First-principles data

crystal; space group; system; functional; remark; result
C36H26S4; P-1; -; r2SCAN+rVV10 shifted to the HSE06 gap; -; direct-transition absorption coefficient α(589 nm) 27 per μm
Hf3IrGa3; Cmcm; -; DFT-r2SCAN; -; "electric field gradient V_zz at Ir -12.3 ×10²¹ V/m²; Ir quadrupolar asymmetry parameter η_Q 0.11; modulus of the iridium nuclear quadrupole coupling e²Qq/h 244 MHz; highest zero-field quadrupole resonance frequency of the Ir nuclei 122 MHz"
cubic NiPd7; Fm-3m; -; DFT-r2SCAN; -; "3d-projected electron count per Ni site in the occupied bands 8.6; DOS-weighted average of E − E_F over occupied Ni 3d states -2.50 eV; 4d-projected electron count per Pd site in the occupied bands 9.3; DOS-weighted average of E − E_F over occupied Pd 4d states -2.72 eV"
rhombohedral BiScTe3; R3m; H in an interstitial position (H_i); DD-RSH-CAM; -; "ε(−1/+1) − E_v 0.78 eV; E_c − ε(−1/+1) 0.46 eV"
tetragonal GaIrNiTa; I-4m2; -; r2SCAN+SOC; -; "m_orb(Ta) for M ∥ c 0.001 μB; m_orb(Ir) for M ∥ c 0.038 μB; Ir orbital moment for magnetization along the a axis 0.008 μB"
K3B6O10Cl; R3m; at 300 K; DFT-r2SCAN; -; "grain-interior phonon thermal conductivity parallel to a at 100 nm grain size 1.7 W/m-K; lattice thermal conductivity along the b axis within a single 100 nm grain 1.7 W/m-K; κ_L along c in a single 100 nm grain 1.6 W/m-K"
tetragonal CrMo2Rh9; P4/mmm; -; r2SCAN+SOC; -; "magnetocrystalline anisotropy coefficient 0.17 MJ/m³; MAE 0.18 meV per magnetic atom"
TlNiPtO4; Imma; -; DFT-r2SCAN; -; "Curie point 65 K; molecular-field ordering temperature 87 K; Weiss temperature θ_W 87 K; magnon bandwidth 47 meV"
Ca4Bi2O(001)/Si(111) stack; -; -; r2SCAN+rVV10 with HSE06 band edges; this method missed its lab check; "valence-band offset (Ca4Bi2O minus Si) 0.39 eV; conduction-band offset (Ca4Bi2O minus Si) 0.12 eV"
ZrNCl on PbI2; -; -; HSE06 with a spin-orbit shift; -; "calculated bandgap of PbI2 2.450 eV; calculated bandgap of ZrNCl 2.881 eV"
PtSi(011)/TlInSe2(110) interface; -; -; r2SCAN+rVV10 with HSE06 band edges; this method failed a lab check: a barrier's change between two metals on one substrate; E_c − E_F at the interface -0.09 eV
rhombohedral B12Cs3H12I; R-3m; T = 300 K; DFT-r2SCAN; -; "grain-interior phonon thermal conductivity parallel to a at 100 nm grain size 0.35 W/m-K; lattice thermal conductivity along the b axis within a single 100 nm grain 0.35 W/m-K; κ_L along c in a single 100 nm grain 0.36 W/m-K"
P-3m1 Co2AlSi2(11-20) on P41212 SiO2(001); -; -; r2SCAN+rVV10; -; interface dipole (ID) -1.75 eV
Sn0.3333O0.6667 glass; -; Mn at the Sn position (Mn_Sn), site-averaged; DFT-r2SCAN; "the same calculation in HSE06 failed its lab check; a learned potential made the glass"; ε(−1/0) − E_v 1.71 eV
orthorhombic FeNbNi; Imma; -; r2SCAN+SOC; -; "magnetocrystalline anisotropy coefficient 0.58 MJ/m³; MAE 0.14 meV per magnetic atom"
trigonal BaBiO8P2; P-3; -; r2SCAN shifted to the HSE06 gap; -; "refractive index at 589 nm (E ⊥ c) 2.73; c-axis refractive index at 589 nm 3.30"
orthorhombic AuGe4Rb3; Pmmn; 197Au Mössbauer spectrum; DFT-r2SCAN; -; "Au Mössbauer ΔE_Q -4.95 mm/s; electric field gradient V_zz at Au -46.6 ×10²¹ V/m²; Au quadrupolar asymmetry parameter η_Q 0.11"
orthorhombic IrNi2Pd; Pmmm; -; r2SCAN+SOC; -; Ni orbital moment for magnetization along the a axis 0.041 μB
hexagonal AuIn3Pt2Y3; P-62m; -; DFT-r2SCAN; -; "modulus of the gold nuclear quadrupole coupling e²Qq/h 202 MHz; highest zero-field quadrupole resonance frequency of the Au nuclei 101 MHz"
triclinic MgO12V5; P1; -; r2SCAN+U; -; "rms vibrational amplitude of O in the a direction at 298 K 0.111 Å; rms displacement u_rms of O along [010] at T = 298 K 0.118 Å; root-mean-square displacement of oxygen along the c axis at 298 K 0.117 Å"
rhombohedral AlLaO3; R-3c; Ca–N defect pair (Ca_La–N_O); DFT-HSE06; Ca_La–N_O(+6) may not be converged; E_b (positive if bound) for E_F at the VBM 2.18 eV
tetragonal Co2Ti3V; P4/mmm; -; DFT-r2SCAN; -; "average vanadium spin moment with its induced spin polarisation included 1.7 μB; average cobalt spin moment with its induced spin polarisation included 1.15 μB"
tetragonal AsAuHgPd4; P4/mmm; 197Au Mössbauer spectrum; DFT-r2SCAN; -; "Au Mössbauer ΔE_Q -0.44 mm/s; electric field gradient V_zz at Au -4.19 ×10²¹ V/m²; Au quadrupolar asymmetry parameter η_Q 0.00"
monoclinic BaNiNpO6; C2; -; r2SCAN+U; -; "root-mean-square displacement of Ba along one axis at 298 K 0.102 Å; root-mean-square displacement of Ni along one axis at 298 K 0.087 Å; root-mean-square displacement of Np along one axis at 298 K 0.077 Å; root-mean-square displacement of O along one axis at 298 K 0.111 Å"